Formula & Symmetry & Case & Theory & Result \\
\hline
Sr2LaBiO6 & P21/c & interstitial H & the study of a defect in HSE06 (with r2SCAN+rVV10's lattice and size correction) & defect acceptor ionization energy E$_A$ − E$_V$ calculated with HSE06 2.59 eV; depth of the deepest CTL from the closest band edge (HSE06 hybrid functional) 1.08 eV; depth of the hydrogen interstitial donor level below the conduction band edge, from HSE06 1.08 eV; HSE06 formation energy of H_i⁺ at the VBM (H$_2$ gas reference) -2.08 eV \\
TiSnSb & Fddd, #70 & - & r2SCAN+rVV10 & shear modulus of elasticity 56 GPa; modulus of elasticity 141 GPa \\
HfGa2 & I41/amd & (001) surface & r²SCAN & surface energy 1.41 J/m2 \\
(104) BaCaMg$_2$P$_2$F$_2$ surface & P4/nmm, #129 & - & r²SCAN & surface energy 0.60 J/m2 \\
LaNi4Pt & Cmmm & - & r²SCAN & average volume per atom 14.9 Å³ per atom \\
orthorhombic Al$_2$Mo$_3$O$_{12}$ & - & - & r2SCAN+U & mass per unit volume 3.42 g/cm^3; formation energy with respect to competing phases -25 meV/atom \\
Hf$_3$Sn & P4$_2$/n, #86 & - & r2SCAN+rVV10 & formation energy from the elements -0.26 eV/atom \\
In$_4$TiO$_8$ & C2/m, #12 & - & HSE06 & theoretical smallest direct band-gap energy E$_g$,dir 3.24 eV; mass per unit volume 5.82 g/cm^3; formation energy with respect to competing phases 107 meV/atom \\